DFT-PBEsol predicts that V6Cr5Tl (Immm, No. 71) has a lowest zone-center optical phonon frequency (negative if imaginary) of 109.7 cm-1.
SevenNet-l3i5 (machine-learned potential) gives Ba9Te2SeC9 (P-62m, No. 189) a lowest zone-center optical phonon frequency (negative if imaginary) of 28.80 cm-1.
SevenNet-l3i5 (machine-learned potential) gives MnNi2Co (I4/mmm, No. 139) a lowest zone-center optical phonon frequency (negative if imaginary) of 168.6 cm-1.
DFT-PBEsol gives CsO4Cl (P42/nmc, No. 137) a lowest zone-center optical phonon frequency (negative if imaginary) of 32.55 cm-1, an average high-frequency dielectric constant of 2.226, a long-wavelength index of refraction (isotropic average) of 1.492 and a birefringence (ne − no) of 0.000. In the lab, CsO4Cl (Pnma) shows a refractive index of 1.479 (at 589 nm).
HSE06+D3 predicts that CClN (Pmmn, No. 59) (at 1.5 GPa) has a lowest zone-center optical phonon frequency (negative if imaginary) of 74.67 cm-1.
PET-OMat-S (machine-learned potential) gives Cd8Cu (C2/m) a lowest zone-center optical phonon frequency (negative if imaginary) of 15.05 cm-1.
DFT-HSE06 gives TaCoPtAl5 (Pmm2) a lowest zone-center optical phonon frequency (negative if imaginary) of 85.97 cm-1.
PET-MAD-S 1.6 (machine-learned potential) gives BaAg2AlTe4 (I-42m, No. 121) a lowest zone-center optical phonon frequency (negative if imaginary) of 34.48 cm-1.
SevenNet-l3i5 (machine-learned potential) predicts that YZrSbO6 (P312, No. 149) has a lowest zone-center optical phonon frequency (negative if imaginary) of 86.82 cm-1.
SevenNet-l3i5+D3(BJ) (machine-learned potential) predicts that bromoform (CHBr3) (P63, No. 173) (at 3 GPa) has a lowest zone-center optical phonon frequency (negative if imaginary) of 27.47 cm-1.
MACE-MPA-0 (machine-learned potential) predicts that CdSnCu2O4 (Pmm2, No. 25) has a lowest zone-center optical phonon frequency (negative if imaginary) of 50.96 cm-1.
PET-MAD-S 1.6+D3(BJ) (machine-learned potential) gives Sc2H2IBr3 (P3m1, No. 156) a lowest zone-center optical phonon frequency (negative if imaginary) of 21.90 cm-1.
MACE-MPA-0 (machine-learned potential) predicts that Ni3Pd3Ga2 (Pmmm, No. 47) has a lowest zone-center optical phonon frequency (negative if imaginary) of 85.47 cm-1.
PET-OMat-S (machine-learned potential) predicts that CaLaNi2Si4 (Amm2, No. 38) has a lowest zone-center optical phonon frequency (negative if imaginary) of 102.9 cm-1.
DFT-PBEsol predicts that TaCrAl6 (P4/mmm) has a lowest zone-center optical phonon frequency (negative if imaginary) of 135.5 cm-1.
MACE-MPA-0 (machine-learned potential) predicts that Ba3P2O2S6 (P-3m1) has a lowest zone-center optical phonon frequency (negative if imaginary) of -31.45 cm-1.
DFT-PBEsol gives Sn3HgS4 (P-43m) a lowest zone-center optical phonon frequency (negative if imaginary) of -113.7 cm-1.
DFT-PBEsol predicts that Pb4HgS3Se2 (I4/mmm, No. 139) has a lowest zone-center optical phonon frequency (negative if imaginary) of -48.34 cm-1, an optical reflectivity at a wavelength of 589 nm of 52.74 %, an index of refraction at 589 nm of 4.626, an extinction coefficient κ (λ = 589 nm) of 2.739, an index of refraction at 193 nm of 1.068 and an extinction coefficient κ (λ = 193 nm) of 1.566.
PET-OMAD-S (machine-learned potential) predicts that B5Al3PSb7 (Pmm2, No. 25) has a lowest zone-center optical phonon frequency (negative if imaginary) of 64.01 cm-1.
rVV10 gives IrSnSe4 (P2/m, No. 10) a lowest zone-center optical phonon frequency (negative if imaginary) of 76.76 cm-1.
DFT-PBEsol predicts that AgAuNiSb (P3m1, No. 156) has a lowest zone-center optical phonon frequency (negative if imaginary) of 26.71 cm-1.
DFT-PBEsol predicts that BaGaO3 (Pm-3m, No. 221) has a lowest zone-center optical phonon frequency (negative if imaginary) of 155.4 cm-1.
DFT-PBEsol gives RuGaCl6 (R-3, No. 148) a lowest zone-center optical phonon frequency (negative if imaginary) of 105.3 cm-1.
DFT-PBEsol gives RbZnBi (P4/nmm) a lowest zone-center optical phonon frequency (negative if imaginary) of 26.83 cm-1.